Computed values

formula; symmetry; case; theory; remark; result
rhombohedral AuBi2K5; R-3m; -; r2SCAN meta-GGA; -; lowest zone-centre optic mode frequency (negative when imaginary) 27.10 cm^-1
AuIn2; Fm-3m; -0.8% uniaxial strain along [111]; HSE06 hybrid DFT; without LO-TO splitting; ω_max(Γ) 120 cm^-1
rhombohedral ordered Mg0.5Hg0.5O; R-3m; -1% uniaxial strain parallel to [1-100]; DD-RSH-CAM; -; theoretical band-gap energy 4.17 eV
tetragonal AuHfSc2; P4/mmm; -; HSE06 hybrid DFT; -; "DOS within ~0.2 eV of EF 0.755 states/eV per atom; ⟨vF⟩ 3.524 10⁵ m/s"